Task: estimate the r²SCAN+rVV10 result for a slab model of the monoclinic HfO2 (110) surface (P21/c, free-standing, 8 cation layers) (2×1 surface cell, no adsorbates) (remark: not checked against measurements).
Answer: surface stress along the cell's 10.50 Å edge (positive if tensile) -2.41 N/m, surface stress perpendicular to the cell's 10.50 Å edge (positive if tensile) 1.70 N/m and magnitude of the shear surface stress along the cell's 10.50 Å edge 0.23 N/m